Compound, Space group, System, Theory, Result, experiment
montroydite (HgO), Pnma, -0.8% uniaxial strain along [010], DD-r2SCANH, calculated band gap 2.40 eV, unstrained HgO (Pnma): band gap = 2.19 eV (photoconductivity)
tetragonal AgCuIn₂S₄, "I4̄2m, #121", +3.38% shear strain between [001] and [110], N12, strong-absorption onset (α = 10 μm⁻¹) 1.926 eV; optical reflectance for 589 nm light 24.69 %; n(589 nm) 2.818; extinction coefficient κ (λ = 589 nm) 0.623; n(193 nm) 2.125; extinction coefficient κ (λ = 193 nm) 1.785, -
CrPt, Pmma, -1% biaxial strain in the (001) plane, GGA-PBEsol, electronic DOS in a window of about ±0.4 eV centered on the Fermi energy 0.837 states/eV per atom; highest spin magnetic moment among all atomic sites 1.383 Bohr magnetons; ΔE vs. the undeformed cell 4.211 meV atom⁻¹; average of the two in-plane principal stresses (tension taken as positive) -5.250 GPa, "unstrained CrPt (CuAu (L1_0) type, P4/mmm): ordered moment = 2.24 μB (for Cr, 298 K, neutron diffraction)"
orthorhombic PZO (PbZrO₃), "Amm2, #38", +1.5% shear strain between [100] and [010], GW (G₀W₀@HSE06), calculated band gap 4.01 eV, -
monoclinic In₂PbCl₂Br₂, "C2/m, #12", -, rVV10, effective mass of electrons 0.50 m₀, -
cubic MoCo₄Pt, "F4̄3m, #216", -, GGA-PBEsol, calculated band gap 0.00 eV, -
PdPtNi2Si4, P1, -, HSE, calculated band gap 0.00 eV, -
orthorhombic VW₃O₈, "Immm, #71", "-3.6% uniaxial strain along [001], other dimensions held", r²SCAN, mean distance to the closest neighbouring atom 1.928 Å; shortest W–X distance (X in the first shell) 1.948 Å; first-shell W bond distance (max.) 2.049 Å, -